Computed values

| formula | space group | case | theory | remark | result |
|---|---|---|---|---|---|
| CsCaBr3 | Cmcm | (100) surface, 6.4 Å film | r²SCAN | - | ionization potential 5.09 eV |
| MoTa2W2 | R-3m | Hf replacing W, 1 of 14 replaced | r²SCAN+SOC | doubtful: it includes the strain energy of another functional's geometry | substitution energy 0.67 eV |